PBE0 gives Cs2Mg2Si2O7 (P-31m) a computed bandgap energy of 6.88 eV.
HSE06 gives Mg3S2Se (R3m) a computed bandgap energy of 3.83 eV.
PBEsol gives Zr2Zn2Ag2InAl (P-4m2) a computed bandgap energy of 0.00 eV.
r2SCAN gives CsPdO6Br (P312) a computed bandgap energy of 1.90 eV.
r2SCAN+rVV10 predicts that Ga4Te2SeS (R3m) has a computed bandgap energy of 0.94 eV.
DD-RSH-CAM+SOC predicts that CdTl2SiSe4 (I-42m) (fixed MgTl2SiSe4 cell) has a computed bandgap energy of 1.19 eV.
r2SCAN gives Mo4ZnSiC2 (P-6m2) (fixed Mo4ZnGaC2 cell) a computed bandgap energy of 0.00 eV.
PBEsol predicts that InGa3As3Sb (Pm) has a computed bandgap energy of 0.00 eV.
optB88-vdW+SOC gives MnNi3S4 (P-43m) a computed bandgap energy of 0.00 eV.
HSE06 predicts that CsIrTe2 (R-3m) has a computed bandgap energy of 1.59 eV.
HSE06 gives cubic cadmium telluride (+3% axial strain in the [001] direction) a computed bandgap energy of 1.44 eV. In the lab, unstrained CdTe (zinc blende, F-43m) shows a band gap of 1.5 eV.
r2SCAN+SOC predicts that Ta3AgAu (I4mm) has a computed bandgap energy of 0.00 eV.